Simulation summary

According to r²SCAN+U, Sr2CoO4 (I4/mmm) has a resistivity–mean free path product along the worst axis of 507 ×10⁻¹⁶ Ω m² and a spin polarisation of the current of 100 %. According to DFT-r2SCAN, CuRh2 (P-3m1) has a volume of 13 Å3/atom.